- BaGa2Ge2 (Cmcm): PET-MAD-S 1.6 (machine-learned potential) Hill-averaged shear modulus GH 31.02 GPa, isotropic Young's modulus in the Voigt–Reuss–Hill (VRH) scheme 77.59 GPa, Poisson's ratio (Hill) 0.251, longitudinal wave speed cL in a polycrystal 4.006 km s⁻¹, isotropic aggregate VS 2.311 km s⁻¹, elastic Debye temperature θD 264.3 K
- monoclinic NaLiMgZrSe₄ (P2/m, no. 10): DFT-r2SCAN Hill-averaged shear modulus GH 28.39 GPa, isotropic Young's modulus in the Voigt–Reuss–Hill (VRH) scheme 70.59 GPa, Poisson's ratio (Hill) 0.243, longitudinal wave speed cL in a polycrystal 4.379 km s⁻¹, isotropic aggregate VS 2.551 km s⁻¹, elastic Debye temperature θD 300.9 K
- monoclinic HgGa₂S₂Se₂ (C2, no. 5): vdW-DF3-opt2 Hill-averaged shear modulus GH 20.87 GPa, isotropic Young's modulus in the Voigt–Reuss–Hill (VRH) scheme 53.31 GPa, Poisson's ratio (Hill) 0.277
- orthorhombic Y₆CoCu₅ (Immm, no. 71): MACE-MPA-0 (machine-learned potential) Hill-averaged shear modulus GH 33.49 GPa, isotropic Young's modulus in the Voigt–Reuss–Hill (VRH) scheme 86.82 GPa, Poisson's ratio (Hill) 0.296, longitudinal wave speed cL in a polycrystal 4.378 km s⁻¹, isotropic aggregate VS 2.356 km s⁻¹, elastic Debye temperature θD 284.4 K
- orthorhombic Ta₄TiPt₃ (Cmmm, no. 65): MACE-MPA-0 (machine-learned potential) (remark: doubtful: it relaxed to a cell whose proportions differ from the given one's by over 8%) Hill-averaged shear modulus GH 49.72 GPa, isotropic Young's modulus in the Voigt–Reuss–Hill (VRH) scheme 139.2 GPa, maximum phonon frequency at Γ (simulation cell) 190.1 cm^-1, enthalpy of mixing ΔH_mix from the Cmmm end members Ta₅Pt₃ and Ti₅Pt₃ 5.769 meV atom⁻¹, Poisson's ratio (Hill) 0.400, longitudinal wave speed cL in a polycrystal 4.184 km s⁻¹
- trigonal MgScCu₂Ga₂ (P3̄m1, no. 164): PET-OMat-S (machine-learned potential) Hill-averaged shear modulus GH 44.86 GPa, isotropic Young's modulus in the Voigt–Reuss–Hill (VRH) scheme 112.8 GPa, elastic modulus C11 174.8 GPa, elastic modulus C12 54.64 GPa, elastic modulus C13 37.51 GPa, elastic modulus C33 109.6 GPa
- orthorhombic CsRbNp₂Cu₂S₆ (Amm2, no. 38): MACE-MPA-0 (machine-learned potential) Hill-averaged shear modulus GH 18.29 GPa, isotropic Young's modulus in the Voigt–Reuss–Hill (VRH) scheme 45.47 GPa, maximum phonon frequency at Γ (simulation cell) 271.3 cm^-1, enthalpy of mixing ΔH_mix from the Cmcm end members CsNpCuS₃ and RbNpCuS₃ 1.756 meV atom⁻¹, Poisson's ratio (Hill) 0.243, longitudinal wave speed cL in a polycrystal 3.181 km s⁻¹
- monoclinic Cu₄Zn₂Ge₂SeS₃Te₄ (Cm, no. 8): PET-OMat-S (machine-learned potential) Hill-averaged shear modulus GH 24.85 GPa, isotropic Young's modulus in the Voigt–Reuss–Hill (VRH) scheme 64.93 GPa, maximum phonon frequency at Γ (simulation cell) 292.5 cm^-1, Poisson's ratio (Hill) 0.306, longitudinal wave speed cL in a polycrystal 4.095 km s⁻¹, isotropic aggregate VS 2.163 km s⁻¹
- AlS (Pnnm): DFT-PBEsol Hill-averaged shear modulus GH 15.83 GPa, isotropic Young's modulus in the Voigt–Reuss–Hill (VRH) scheme 40.42 GPa, Poisson's ratio (Hill) 0.276, longitudinal wave speed cL in a polycrystal 4.857 km s⁻¹, isotropic aggregate VS 2.700 km s⁻¹, elastic Debye temperature θD 316.8 K
- Ni4CoAu2In3 (Pm): MACE-MPA-0 (machine-learned potential) Hill-averaged shear modulus GH 24.53 GPa, isotropic Young's modulus in the Voigt–Reuss–Hill (VRH) scheme 67.62 GPa, maximum phonon frequency at Γ (simulation cell) 218.2 cm^-1, Poisson's ratio (Hill) 0.379, longitudinal wave speed cL in a polycrystal 3.489 km s⁻¹, isotropic aggregate VS 1.542 km s⁻¹
- tetragonal Fe₂Co₂Pd (I4/mmm, no. 139): PET-OMat-S (machine-learned potential) Hill-averaged shear modulus GH 63.64 GPa, isotropic Young's modulus in the Voigt–Reuss–Hill (VRH) scheme 169.6 GPa, elastic modulus C11 218.8 GPa, elastic modulus C12 131.8 GPa, elastic modulus C13 155.4 GPa, elastic modulus C33 197.2 GPa
- trigonal LaZrSbO₆ (P312, no. 149): DFT-PBEsol Hill-averaged shear modulus GH 53.16 GPa, isotropic Young's modulus in the Voigt–Reuss–Hill (VRH) scheme 140.8 GPa, elastic modulus C11 246.3 GPa, elastic modulus C12 126.7 GPa, elastic modulus C13 94.03 GPa
- CdHg4S2Se3 (I-4m2): Stillinger-Weber (force field) Hill-averaged shear modulus GH 23.22 GPa, isotropic Young's modulus in the Voigt–Reuss–Hill (VRH) scheme 61.26 GPa, elastic modulus C11 90.16 GPa, elastic modulus C12 34.37 GPa, elastic modulus C13 44.60 GPa, elastic modulus C33 80.83 GPa
- Rb4Cd2PbSn (Amm2): MACE-MPA-0 (machine-learned potential) Hill-averaged shear modulus GH 5.31 GPa, isotropic Young's modulus in the Voigt–Reuss–Hill (VRH) scheme 13.49 GPa, maximum phonon frequency at Γ (simulation cell) 153.6 cm^-1, Poisson's ratio (Hill) 0.271, longitudinal wave speed cL in a polycrystal 1.997 km s⁻¹, isotropic aggregate VS 1.119 km s⁻¹
- cubic Ta₃W₅ (Im3̄m, no. 229): PET-MAD-S 1.6 (machine-learned potential) Hill-averaged shear modulus GH 81.77 GPa, isotropic Young's modulus in the Voigt–Reuss–Hill (VRH) scheme 215.5 GPa, elastic modulus C11 299.8 GPa, elastic modulus C12 145.6 GPa, elastic modulus C44 85.05 GPa, maximum phonon frequency at Γ (simulation cell) 181.4 cm^-1
- trigonal Cd₂ZnS₂Te (P3m1, no. 156): PET-OMAD-S+D3(BJ) (machine-learned potential) Hill-averaged shear modulus GH 15.78 GPa, isotropic Young's modulus in the Voigt–Reuss–Hill (VRH) scheme 43.38 GPa, elastic modulus C11 79.30 GPa, elastic modulus C12 43.06 GPa, elastic modulus C13 42.94 GPa, elastic modulus C33 107.8 GPa
- tetragonal ordered Li₂S₀.₅Se₀.₅ (P4/mmm, no. 123): PET-OMat-S+D3(BJ) (machine-learned potential) Hill-averaged shear modulus GH 30.85 GPa, isotropic Young's modulus in the Voigt–Reuss–Hill (VRH) scheme 74.57 GPa, elastic modulus C11 85.64 GPa, elastic modulus C12 19.48 GPa, elastic modulus C13 23.55 GPa, elastic modulus C33 79.24 GPa
- monoclinic lanthanum tantalate (C2/c, no. 15): DFT-r2SCAN Hill-averaged shear modulus GH 61.27 GPa, isotropic Young's modulus in the Voigt–Reuss–Hill (VRH) scheme 160.2 GPa, Poisson's ratio (Hill) 0.308, longitudinal wave speed cL in a polycrystal 5.356 km s⁻¹, isotropic aggregate VS 2.823 km s⁻¹, elastic Debye temperature θD 391.6 K
- Y2RhGa3 (P63/mmc): PET-OMAD-S (machine-learned potential) Hill-averaged shear modulus GH 54.85 GPa, isotropic Young's modulus in the Voigt–Reuss–Hill (VRH) scheme 137.8 GPa, elastic modulus C11 147.1 GPa, elastic modulus C12 52.30 GPa, elastic modulus C13 69.53 GPa, elastic modulus C33 181.6 GPa
- monoclinic PbBi₂Te₃Se (Pm, no. 6): GFN1-xTB (tight binding) Hill-averaged shear modulus GH 23.36 GPa, isotropic Young's modulus in the Voigt–Reuss–Hill (VRH) scheme 62.34 GPa, maximum phonon frequency at Γ (simulation cell) 200.1 cm^-1, enthalpy of mixing ΔH_mix from the R3̄m end members PbBi₂Te₄ and PbBi₂Se₄ -3.099 meV atom⁻¹, Poisson's ratio (Hill) 0.334
- rhombohedral ordered In₀.₂Ga₀.₈P (R3m, no. 160): MACE-MPA-0+D3(BJ) (machine-learned potential) Hill-averaged shear modulus GH 38.06 GPa, isotropic Young's modulus in the Voigt–Reuss–Hill (VRH) scheme 98.53 GPa, elastic modulus C11 136.8 GPa, elastic modulus C12 54.40 GPa, elastic modulus C13 47.22 GPa, elastic modulus C33 147.4 GPa
- monoclinic Nb₄Co₃PtGe₄ (Pm, no. 6): SevenNet-l3i5 (machine-learned potential) Hill-averaged shear modulus GH 65.30 GPa, isotropic Young's modulus in the Voigt–Reuss–Hill (VRH) scheme 176.2 GPa, maximum phonon frequency at Γ (simulation cell) 294.0 cm^-1, enthalpy of mixing ΔH_mix from the Pnma end members NbCoGe and NbPtGe 4.533 meV atom⁻¹, Poisson's ratio (Hill) 0.349, longitudinal wave speed cL in a polycrystal 5.398 km s⁻¹
- monoclinic Cu₄Hf₂Se₅S (Pm, no. 6): PET-MAD-S 1.6 (machine-learned potential) Hill-averaged shear modulus GH 22.21 GPa, isotropic Young's modulus in the Voigt–Reuss–Hill (VRH) scheme 56.72 GPa, maximum phonon frequency at Γ (simulation cell) 325.9 cm^-1, enthalpy of mixing ΔH_mix from the P21/m end members Cu₂HfS₃ and Cu₂HfSe₃ -0.274 meV atom⁻¹, Poisson's ratio (Hill) 0.277, longitudinal wave speed cL in a polycrystal 3.246 km s⁻¹
- rhombohedral SrPbSe₂ (R3̄m, no. 166): SevenNet-0 (machine-learned potential) Hill-averaged shear modulus GH 20.33 GPa, isotropic Young's modulus in the Voigt–Reuss–Hill (VRH) scheme 52.33 GPa, elastic modulus C11 66.55 GPa, elastic modulus C12 24.44 GPa, elastic modulus C13 31.97 GPa, elastic modulus C33 58.71 GPa